Compound; Symmetry; Method; Result
AgMnF5; P-1; r2SCAN+U; "mean net atomic charge of Ag from Bader analysis 1.15 e; mean net atomic charge of Mn from Bader analysis 2.16 e; mean net atomic charge of F from Bader analysis -0.66 e"
C2H8AsNO6; P21/c; r2SCAN+rVV10; calculated Eg^dir 4.96 eV
AuGaTe; P21/c; r2SCAN+rVV10; "shortest Au–Ga bond length 2.47 Å; shortest Ga–Te bond length 2.70 Å"
RhS4; P21/c; r2SCAN+rVV10; "interband contribution to ε2 at 3 eV 8.8; interband contribution to ε2 at 5 eV 6.2"